r2SCAN predicts that La2AgIn3 (Cm) has an elastic tensor component C44 of 37.9 GPa, an elastic tensor component C55 of 24.7 GPa, an elastic tensor component C66 of 40.3 GPa, an elastic tensor component C15 of -0.4 GPa, an elastic tensor component C25 of 7.8 GPa and an elastic tensor component C35 of 3.0 GPa.